VASP (PBEsol) predicts that 10^16.89 cm⁻³ P-doped ZnTe from growth at 1000 °C and anion share 0.31 (remark: in holes, at the solubility limit) has a log10 of the doping limit in cm⁻³ of 20.28.